Calculated properties

diamond-cubic germanium, nearest-neighbor P(Ge)–C(Ge) pair, net spin 0 μB at charge +1 and 1 μB at charge 0
functional: HSE
remark: a lower electronic state was found; the pair isn't bound at some charges; one vibration describes it poorly; such values missed their lab check
Huang–Rhys factor S for relaxation in charge state +1 from the geometry of charge state 0: 25
effective phonon energy at charge +1, +1/0 configuration coordinate: 34 meV
effective phonon energy at charge 0, +1/0 configuration coordinate: 14 meV

a-Sc2O3, one H2 molecule, at one cell's lowest site, centred 1.95 Å from the nearest atom of the undisturbed glass, closest contact H to O 1.85 Å
functional: r2SCAN+rVV10
remark: not checked against measurements; a learned potential made the glass; bonds of the glass change; for the intact gas, which may also react with the glass
incorporation energy relative to the isolated gas species (negative if bound): 0.67 eV
ZPE correction to the solution energy: 0.19 eV

hydroxylated rutile SnO2(110) at terminal and bridging OH coverages of 4.7 and 4.7 per nm², reaction O-H* + Ga(NMe2)3 → O-Ga(NMe2)2* + HNMe2 (first ligand exchange), 1.29 nm² cell
functional: RPBE//r2SCAN+rVV10
remark: not checked against measurements; charge probably enters the slab's conduction band, so it's sensitive to the k-mesh and method; sensitive to the slab's thickness
energy of adsorption before reaction, with negative values for bound states: 0.14 eV

Ga at the Al site near the GaN(0001) interface with Al2O3 on top, 4.9 Å into the amorphous Al2O3 from interface 2, the N face, (000-1), of GaN against Al2O3, at a site bonded to 5 O
functional: HSE
remark: one site in one model; one charge is only metastable; includes a wider rearrangement of the stack; not converged with the cell's size; this method missed its lab check
(-1/-2) charge transition level above the VBM of amorphous Al2O3: 4.29 eV
depth of the (-1/-2) defect level below the conduction band edge of amorphous Al2O3: 1.14 eV

hydroxylated (-111) facet of m-HfO2 bearing 2.3 terminal and 2.3 bridging OH groups plus 2.3 adsorbed H2O per nm², C atom (in C6H18N3Zr; bonded to 3 H and N; one of 6 alike) of the adsorbed product of the step O-H* + Zr(NMe2)4 → O-Zr(NMe2)3* + HNMe2, coverage 0.76 per nm²
functional: r2SCAN ΔSCF on r2SCAN+rVV10 geometries
remark: its lab check passed, but had no case like this; the product may have lower forms
binding energy E_b of the carbon 1s level with respect to the vacuum level of the surface without adsorbates (calibrated to one measured line): 290.45 eV

β-silicon nitride [P63/m], Ir(Si), charge -1, spin 1, about Cs symmetry, nucleus: Ir with 5 N at 1.94 to 2.51 Å, part of the defect and with the most spin
functional: DD-PBE0 on HSE06 geometries
remark: transition-metal guests' couplings missed their lab check; the ground state is unsure; the orbital term is left out, and may be large; the isotropic part lacks core polarization
anisotropic ¹⁹³Ir hyperfine constant b (A∥ = a + 2b): -22.5 MHz

amorphous In-Ga-O with In:Ga = 3:1, In atom (bonded to 5 O; to 6 O without the defect; 3.20 Å from the defect) at interstitial H (charge +1; as a hydroxyl; nearest metals Ga at 2.5 Å, In at 2.5 Å, In at 2.6 Å, In at 2.6 Å and In at 3.1 Å)
functional: LAK on r2SCAN geometries
remark: such values missed their lab check, which had only other elements; a learned potential made the glass
¹¹⁵In quadrupole coupling C_Q (eQV_zz/h): 343 MHz

(111) surface of silicon with one Cl atop every top-layer Si atom, etch step (*Si)2SiCl2 + Cl2(g) → (*Si)SiCl3 + *SiCl (Cl2 breaking the Si-Si back bond; once the site has reacted with 1 Cl2), 1.15 nm² cell
functional: HSE06-D3(BJ)//r2SCAN+rVV10
remark: not checked against measurements; an adsorbed atom starts beneath the surface; includes the strain of a crowded layer
energy of adsorption before the reaction step (negative if bound): -0.20 eV

surface Ni(CO)4 splitting into Ni(CO)3 and CO, all adsorbed, on Al/Ni-terminated NiAl(110) precovered with 4.3 CO per nm², 0.94 nm² cell
functional: rev-vdW-DF2
transition-state imaginary-mode wavenumber with immobile slab atoms, sign dropped: 17 1/cm
net charge on the adsorbate at the saddle point (Bader partitioning): -0.83 e
zero-point vibrational energy correction to the forward reaction barrier: 0.00 eV

amorphous SiO2 with 1.4 free OH per nm², etch step (*O)2SiF2 + HF(g) → (*O)SiF3 + *OH (HF breaking the Si-O back bond, with a neighbouring group of the surface as the proton's relay; once the site has reacted with 1 HF), at the Si that starts bonded to F at 1.58, F at 1.58, O at 1.59 and O at 1.60 Å, whose 1.60 Å bond breaks, 1.45 nm² cell
functional: HSE06-D3(BJ)//r2SCAN+rVV10 with a CCSD(T) cluster correction
remark: not checked against measurements; one patch of a glass that a learned potential made; one site of one small amorphous model; the surface is metastable, as it has a lower form
energy change on adsorption of the intact reactant (negative if bound): -0.42 eV

initially adsorbate-free Al(100) slab with F added at an areal density of 25.1 nm⁻², recoil ejection of F from the surface, kick along the outward normal to the F atom, which has 2 F-Al bonds to the surface and is outermost, 1.27 nm² cell at 0 K, one trajectory after a recoil of 9.64 eV
functional: r2SCAN molecular dynamics
remark: the fragment may still share charge with the slab where its flight was stopped
potential energy change at 5.58 fs: 1.42 eV
potential energy change at 11.89 fs: 3.52 eV
potential energy change at 18.01 fs: 4.86 eV
potential energy change at 26.65 fs: 5.92 eV
potential energy change at 36.89 fs: 6.52 eV

amorphous Ga-Zn-O with Ga:Zn = 1:2, Zn atom (bonded to 4 O; 3.69 Å from the defect) at an O vacancy (charge +2; the missing O was bonded to 1 Ga and 3 Zn; nearest metals Zn at 2.5 Å, Zn at 2.7 Å, Zn at 2.8 Å, Zn at 2.9 Å and Ga at 3.0 Å)
functional: r²SCAN
remark: not checked against measurements; a learned potential made the glass; includes a lasting rearrangement of the glass; without the cell's charged background, about 0.2 eV higher per unit of positive charge; with the core hole its sign may differ
ΔE_B(Zn 1s, initial state) with respect to the pristine-film Zn average: -0.07 eV
change in the atom's initial-state Zn 1s binding energy on introducing the defect: -0.20 eV

bromellite (beryllium oxide), Pd(i)
functional: G₀W₀@r2SCAN + r2SCAN relaxation energies
remark: a lower state may be missing; less sure for a partly filled d or f shell; an unsure finite-size correction; the host's gap may be too narrow; not converged with the cell's size; not checked against measurements
(4+/3+) defect level above the top of the valence band: 1.58 eV
(3+/2+) defect level above the top of the valence band: 2.27 eV
(2+/+) defect level above the top of the valence band: 3.32 eV
(2-/4-) defect level above the top of the valence band: 10.09 eV

CH2CHCH2-precovered Ir(111) (2.9 CH2CHCH2 per nm²) with adsorbed N2, 1.03 nm² cell
functional: r2SCAN+rVV10//rev-vdW-DF2
remark: the same calculation in rev-vdW-DF2 missed its lab check on clean surfaces
adsorption energy E_ads (negative = bound): -0.71 eV
change in adsorption energy relative to the clean surface (positive = weaker binding): 0.06 eV

R3m phase of InGaZnO4 with tantalum impurities occupying 4% of the gallium lattice sites (4.9×10²⁰ per cm³), crystal with Ga and Zn in separate layers, periodic array of neutral dopants, at the undoped r2SCAN lattice, no spin-orbit coupling
functional: r²SCAN
remark: the same calculation in HSE06 missed its lab check
Fermi level with the valence band maximum set to zero: 2.856 eV
energy upshift ΔE of the fundamental absorption edge: 1.114 eV
electron optical effective mass: 0.419 mₑ
bare free-carrier plasmon energy: 1.80 eV

a-Nb2O5, reaction Nb-O + HF → Nb-F + H-O of one molecule with one Nb-O bond, at one 2 Å bond picked as typical, with the attacked Nb bonded to 6 O, and the leaving O to 2 Nb at an angle of 163° to the bond
functional: transition-state theory on r2SCAN+rVV10
remark: not checked against measurements; a learned potential made the glass; other bonds change too; may be several orders of magnitude too high; the search is unsure in glasses with a metal; the attacked bond doesn't fully break; no tunnelling or back reaction
log₁₀ k_eff (effective rate per bond in s⁻¹, equilibrium with 1 bar gas, 25 °C): -4.5